LDA gives BaTiO3 (perovskite, 8 f.u. cell, 3 Nd in place of Ba, 3 Al in place of Ti) (one quasi-random cell, stress-free) (remark: not checked against measurements) an energy relative to 0.625 perovskite BaTiO3 + 0.375 perovskite NdAlO3 of 201.1 meV per formula unit.

PBE0-D3(BJ) on r2SCAN+rVV10 geometries gives one NH3 molecule in GeSe2 (amorphous) (at one cell's bottleneck, centred 2.15 Å from the nearest atom of the undisturbed glass, closest contact H to Se 2.62 Å) (remark: not checked against measurements; a learned potential made the glass; one of the path's saddles is unconfirmed, so the barrier may be too low; a lower path may be missing) a barrier to permeation (highest point of the easiest path through the glass, relative to the free gas) of 0.31 eV and a barrier to diffusion (highest point of the easiest path through the glass, relative to the lowest site) of 1.53 eV.

rev-vdW-DF2 gives Mo(C6H6)(CO)3* dissociation into Mo(CO)3* and C6H6* on Mo(110) with 9.1 preadsorbed CO per nm² (1.75 nm² cell) (remark: this method missed its lab check on clean surfaces' barriers; only an estimate, as no saddle converged; the clean surface's value is doubtful) an energy of the transition state less that on the clean surface, both relative to the gas of 4.96 eV.

HSE06-D3(BJ)//r2SCAN+rVV10 with a ωB97M-V cluster correction gives the etch step H(g) → H (on the site's own Si), with the surface's Si-Si parted (the first reaction of H• near the Si-Si back bond of (*Si)(*SiF)SiF2; once the site has reacted with 1 F2) on F-Si(110) surface with each top Si atom singly terminated (1.25 nm² cell) (remark: not checked against measurements) a reaction energy (from the separated reactants to the product) of -1.28 eV.

BEEF-vdW on rev-vdW-DF2 geometries gives an ordered monolayer of the amine C12H27N (R-NH2 → RNH2*, R = dodecyl) on bare rutile GeO2(110) (3.74 molecules per nm², 2 per cell) (remark: this kind of calculation missed its lab check; sensitive to the slab's thickness; such changes were mostly too negative) a change in work function on coating (the step in the vacuum level, with no band bending) of -3.23 eV.

HSE06 ΔSCF on r2SCAN+rVV10 geometries predicts that a Cl atom (bonded to Zr of the surface; accepting an H bond from O) of intact adsorbed Si(nPr)Cl3 on hydroxylated monoclinic ZrO2(-111), with 4.5 bridging OH per nm² (coverage 0.75 per nm²) (remark: not checked against measurements; partly dissociated, with a bond stretched by over 18%; at best metastable, as a reacted form is lower; a bond of the surface opens) has a core-level Cl 2p3/2 binding-energy shift (relative to Cl bonded to Si in gaseous Si(nPr)Cl3) of -2.97 eV.

r2SCAN+rVV10 predicts that a single Ir adatom at a B step (with a triangular microfacet) of Au(111) (remark: this method missed its lab check on barriers; the adatom is metastable, as it's lower once it enters or rearranges the surface; functionals disagree on its spin) has a hopping barrier on the upper terrace of 0.146 eV, a hopping barrier along the step's foot of 0.556 eV, a barrier for descending the step by a hop, from its upper edge of 0.552 eV, a Ehrlich-Schwoebel barrier by a hop (descent saddle less terrace saddle) of 0.242 eV, a barrier for descending the step by exchange, from its upper edge of 0.033 eV and a Ehrlich-Schwoebel barrier by exchange (descent saddle less terrace saddle) of -0.277 eV.

TASK gives a near-interfacial H_i defect in the Al2O3-on-4H-SiC(0001) structure (5.1 Å into the 4H-SiC from interface 2, the C face, (000-1), of 4H-SiC against Al2O3, bonded to 1 C + 1 Si at charge +1, bonded to 3 Si at charge -1) (remark: one site in one model; the same calculation in HSE06 missed its lab check) a transition level above valence band of 4H-SiC (+1/-1) of 1.43 eV.

HSE06 ΔSCF on r2SCAN geometries predicts that a Zn atom (neighbours O at 1.94, 1.94, 1.98, 2.05 and 2.50 Å; nearest metal Ga at 2.78 Å) in amorphous oxide with a metal composition of In:Ga:Zn = 2:1:3 (defect-free, quenched sample 4) (remark: not checked against measurements; a learned potential made the glass) has a core-level Zn 2p binding-energy shift (relative to its element's mean in the defect-free film) of 0.04 eV.

r2SCAN gives an O atom (bonded to 3 Ga at 1.85 to 1.91 Å) (the higher in coupling of 2 such) in amorphous gallium zinc oxide with an atomic Ga:Zn ratio of 5:1 (defect-free, quenched sample 5) (remark: such values missed their lab check; a learned potential made the glass) a quadrupole coupling C_Q of ¹⁷O of 6.30 MHz and a field-gradient asymmetry η of 0.32.

HSE06 on r2SCAN geometries predicts that an In atom (neighbours O at 2.07, 2.10, 2.14, 2.25 and 2.31 Å; nearest metal Ga at 3.28 Å; 3.21 Å from the defect) at an O vacancy (charge +2; the missing O was bonded to 3 In; nearest metals In at 2.7 Å, In at 2.7 Å, Ga at 2.8 Å, In at 2.9 Å and In at 3.2 Å) in amorphous indium gallium oxide with an atomic In:Ga ratio of 1:1 (remark: such values missed their lab check, which had only other elements; a learned potential made the glass) has a quadrupole coupling C_Q of ¹¹⁵In of 171 MHz and a field-gradient asymmetry η of 0.18.

PBE0-D3(BJ) on r2SCAN+rVV10 geometries gives one N2 molecule in amorphous Sc2O3 (at one cell's bottleneck, in a ring of 5 Sc and 5 O atoms, centred 1.62 Å from the nearest atom of the undisturbed glass, closest contact N to O 2.15 Å) (remark: not checked against measurements; a learned potential made the glass; bonds of the glass change; for the intact gas, which may also react with the glass; the gas is partly an ion, which semilocal DFT favours; a lower path may be missing) a barrier to permeation (highest point of the easiest path through the glass, relative to the free gas) of 4.25 eV and a barrier to diffusion (highest point of the easiest path through the glass, relative to the lowest site) of 2.95 eV.

rev-vdW-DF2 gives substitutional In at the Mo site 2.4 Å below the Si-terminated (10-11) surface of hexagonal MoSi2 (remark: this method missed its lab check on pure metals; metastable, as a structure with a displaced host atom lies over 1 eV lower) a substitution energy (In taken from gaseous InH3 minus 3/2 H2, Mo returned to solid Mo) of 1.86 eV and a segregation energy (from the like site 4.6 Å deep, negative if this site is favored) of -0.60 eV.

optB88-vdW//rev-vdW-DF2 predicts that the reaction AlH3(N(CH3)3)* → AlH2(N(CH3)3)* + H* on Al-terminated θ-CuAl2(001) precovered with 2.2 hfac per nm² (1.83 nm² cell, hfac: hexafluoroacetylacetonate) (remark: the same calculation in rev-vdW-DF2 missed its lab check on clean surfaces' barriers; the layer has a lower arrangement that the search missed; counts from the reactant's rearranged layer; the top may be too high, as its layer is in a higher form than the reactant's; the search may have missed a lower arrangement of the layer; the clean surface's cell may differ in width) has an energy of the transition state less that on the clean surface, both relative to the gas of -0.63 eV.

r2SCAN predicts that Mn on Ga's site next to interstitial H in wurtzite GaN (P63mc) (net spin 4 μB at charge +1 and 5 μB at charge 0) (remark: from an extrapolated curve; such barriers missed their lab check, and real ones can be far lower) has a classical capture barrier from the configuration-coordinate curves (hole capture at charge 0) of 0.06 eV.

PBEsol on HSE06 geometries gives Mg on Ga's site next to a vacancy of P in zinc-blende GaP (F-43m) (charge -3, spin 1/2, about Cs symmetry, nucleus: P with 4 Ga at 2.35 to 2.51 Å, 2.51 Å from the atom with the most spin, mean of 2 alike) a net spin on the atom (in its Voronoi cell) of 0.079 electrons.

HSE06-D3(BJ)//r2SCAN+rVV10 predicts that the reaction O-H* + O-Al(OH)2* → (O)2Al(OH)* + H2O (condensation; following O-H* + AlMe3 → O-AlMe2* + CH4 and then O-AlMe2* + H2O → O-AlMe(OH)* + CH4 and then O-AlMe(OH)* + H2O → O-Al(OH)2* + CH4; the grafted Al is bonded to one O and one OH of the surface) on α-Al2O3(0001) bearing 15.3 bridging OH per nm² (hydroxylated) (1.37 nm² cell) has a lowest unoccupied level of the slab (after the step, with any gaseous product gone, relative to vacuum) of -0.89 eV.

TASK on r2SCAN+rVV10 geometries predicts that a polar o-phase (Pca21) Hf0.5Zr0.5O2 (001) layer between two grounded Si-terminated CoSi2 (001) contacts (8 cation planes thick, ordered alloy, fluorite-type CoSi2 strained to fit the film, abrupt single-domain model, polarization counted from cubic fluorite, with 1 O added for each outermost cation at its top interface, polarized toward the top interface) (remark: not checked against measurements; the electrode is strained by up to 5.1%; an electrode reconstructed) has a shift of the top interface's electron barrier from the stoichiometric interface's of -0.41 eV.

r2SCAN gives an O atom (bonded to 1 In and 2 Ga; 3.13 Å from the defect) at an O vacancy holding one H (charge -1; as H on metal; the missing O was bonded to 1 In and 2 Ga; nearest metals Ga at 1.3 Å, Ga at 2.0 Å, In at 2.2 Å, Ga at 3.5 Å and Ga at 3.6 Å) in amorphous indium gallium oxide with an atomic In:Ga ratio of 1:5 (remark: such values missed their lab check; a learned potential made the glass; metals trap two of the electrons, and in HSE06 such forms are almost never as stable as charge +1) a quadrupole coupling C_Q of ¹⁷O of 6.19 MHz and a field-gradient asymmetry η of 0.40.

LAK ΔSCF on r2SCAN geometries predicts that an O atom (neighbours Ga at 1.78 Å (which has 4 O), Ga at 1.83 Å (4 O), Zn at 2.05 Å (4 O); 2.4 Å from the defect) at interstitial H (charge -1; as H on metal; nearest metals Zn at 1.7 Å, Zn at 1.7 Å, Ga at 2.6 Å, Ga at 3.0 Å and Zn at 3.6 Å) in amorphous oxide with a metal composition of In:Ga:Zn = 1:3:2 (remark: not checked against measurements; a learned potential made the glass; usually not the lowest form at this charge; without the cell's charged background, about 0.2 eV higher per unit of positive charge) has a core-level O 1s binding-energy shift (relative to its element's mean in the defect-free film) of 0.32 eV.

rev-vdW-DF2//r2SCAN+rVV10 gives the removal of one surface atom as RuCl3(g) on Cl/Ru(10-10) with 8.7 Cl atoms nm⁻² adsorbed on the originally clean surface (0.92 nm² cell) (remark: not checked against measurements; an upper bound; its electronic state is in doubt; r2SCAN+rVV10's magnetism here may be an artefact) a removal energy (at the easiest site found, with any ligands taken from the surface) of 7.75 eV.

r2SCAN on HSE06 geometries gives B on the N site in zinc-blende BN (charge +3, spin 1/2, about C1 symmetry, nucleus: B with 3 N at 1.52 to 1.57 Å and 1 B at 1.74 Å, 1.74 Å from the atom with the most spin) (remark: this charge is never the stable one; in a test radical the isotropic part was over 25% off the all-electron value) an isotropic ¹¹B hyperfine coupling a of 56.2 MHz and an axial ¹¹B hyperfine coupling b (A∥ = a + 2b) of 18.3 MHz.

HSE06-D3//r2SCAN+rVV10 gives SiH2I2 adsorbed on fluorinated bixbyite In2O3(111) with 3.4 bridging F per nm² (coverage 0.56 per nm², intact) (remark: not checked against measurements; partly dissociated, with a bond stretched by over 18%; at best metastable, as a reacted form is lower in r2SCAN+rVV10; a bond of the surface opens) an adsorption energy (negative if bound) of -2.16 eV.

LAK on r2SCAN geometries gives an O atom (bonded to 1 In and 3 Zn; 3.51 Å from the defect) at an O vacancy (charge +2; the missing O was bonded to 2 In and 2 Zn; nearest metals Zn at 2.1 Å, In at 2.4 Å, Zn at 2.5 Å, In at 2.7 Å and In at 3.2 Å) in amorphous indium zinc oxide with an atomic In:Zn ratio of 2:1 (remark: such values missed their lab check; a learned potential made the glass; the sign means little, as η is near 1) a quadrupole coupling C_Q of ¹⁷O of -2.14 MHz.